Calculations on CoNi4Au3 (Cmmm, #65) with r2SCAN+rVV10 yield a mean density of states in a window of roughly ±0.2 eV centred on E_F of 1.099 states/eV per atom, a near-E_F spin polarization of -73.63 % and a maximum site-projected spin moment of 2.158 μ_B.
With HSE06, we obtain for YTeSe2O (P4/nmm, #129) a mean density of states in a window of roughly ±0.2 eV centred on E_F of 0.108 states/eV per atom.
With PBEsol, we obtain for Fe4PtNi (P6/mmm, #191) (ε_biax = +2% in the (0001) plane, all other strains zero) a mean density of states in a window of roughly ±0.2 eV centred on E_F of 1.388 states/eV per atom, a near-E_F spin polarization of 18.43 %, a maximum site-projected spin moment of 2.048 μ_B, a M_orb for the most magnetic atomic species of 0.065 μ_B, a strain-induced change in total energy of 13.34 meV atom⁻¹ and a ⟨σ_∥⟩ (tension positive) of 8.754 GPa.
Calculations on Co2AuSn (P4/mmm, #123) ((100) in-plane biaxial strain of +2%) with r2SCAN yield a mean density of states in a window of roughly ±0.2 eV centred on E_F of 0.600 states/eV per atom, a ⟨v_F⟩ of 4.444 10⁵ m/s, a near-E_F spin polarization of -46.21 % and a maximum site-projected spin moment of 1.751 μ_B.
Calculations on PdB2SiO6 (R-3, #148) with GAM yield a mean density of states in a window of roughly ±0.2 eV centred on E_F of 0.995 states/eV per atom.
Calculations on RuCo2AgCu4 (R-3m) with PBEsol yield a mean density of states in a window of roughly ±0.2 eV centred on E_F of 1.014 states/eV per atom, a near-E_F spin polarization of -58.73 % and a maximum site-projected spin moment of 1.582 μ_B.
Calculations on FeAuBi4 (P2/m, #10) (same cell size and shape as FeAuSb4) with AM05+SOC yield a mean density of states in a window of roughly ±0.2 eV centred on E_F of 0.473 states/eV per atom.
With PBEsol, we obtain for TiCoCu (I4mm, #107) (ε_biax = +2.4% in the (001) plane, all other strains zero) a mean density of states in a window of roughly ±0.2 eV centred on E_F of 0.817 states/eV per atom, a ⟨v_F⟩ of 2.036 10⁵ m/s, a near-E_F spin polarization of -19.67 %, a maximum site-projected spin moment of 0.547 μ_B and a ⟨σ_∥⟩ (tension positive) of 8.380 GPa.